First-principles data

With DFT (PBEsol), we obtain for monoclinic C₃Si₇ [Cm] (+1.6% equibiaxial strain in (001)) a mean density of states in a window of roughly ±0.2 eV centred on E_F of 0.126 states/eV per atom, an elastic strain energy of 5.352 meV per atom and a mean in-plane stress σ_∥ (positive = tensile) of 4.018 GPa.

Calculations on tetragonal SrMg₂AgSi [I4mm] with DFT (PBEsol) yield a formation energy of -0.32 eV per atom.

With DFT (r2SCAN), we obtain for orthorhombic Li₂SiO₃ (lithium metasilicate) [Cmc2₁] a calculated bandgap of 6.11 eV.

Calculations on orthorhombic Co₄Pd₃Ir [Immm] with MACE-MPA-0 (machine-learned potential) yield a Voigt–Reuss–Hill shear modulus of 88.71 GPa, a VRH Young's modulus of 231.6 GPa, a VRH Poisson's ratio of 0.305, a longitudinal sound speed in the polycrystalline material of 5.197 km/s, a transverse wave speed c_T in a polycrystalline solid of 2.751 km/s and a Debye temperature derived from elastic moduli of 387.0 K.

Calculations on rhombohedral In₃Al₅As₃Sb₅ [R3m] with DFT (PBEsol) yield a Voigt–Reuss–Hill shear modulus of 26.09 GPa, a VRH Young's modulus of 67.29 GPa, a C11 of 90.89 GPa, a C12 of 37.33 GPa, a C13 of 30.18 GPa and a C33 of 103.2 GPa.

Calculations on cubic RhCoAl₂ [Fm3̄m] with DFT (PBEsol) yield a bulk elastic modulus of 202 GPa.

With DFT (r2SCAN), we obtain for tetragonal PbNiBiF [P4/nmm] a calculated bandgap of 0.00 eV.

Calculations on tetragonal Sr₂TiRuO₆ [I4/mmm] with DFT (PBEsol) yield an atomic volume of 11.8 Å^3/atom.